1. MnSnN2 (C2/m): r2SCAN maximum local spin moment 4.430 μB